Computed values

| Formula | Symmetry | Method | Result |
|---|---|---|---|
| Ba8RhAu2Ga | Cmmm | DFT-r2SCAN | electric field gradient V_zz at Au -5.03 ×10²¹ V/m²; η of the EFG at Au 0.67; magnitude of e²qQ/h at the Au site 66.5 MHz; highest Au NQR frequency 35.6 MHz |
| KBiHgF6 | P-31c | DFT-r2SCAN | electric field gradient V_zz at Hg 13.1 ×10²¹ V/m²; η of the EFG at Hg 0.00; magnitude of e²qQ/h at the Hg site 122 MHz; highest Hg NQR frequency 61.2 MHz |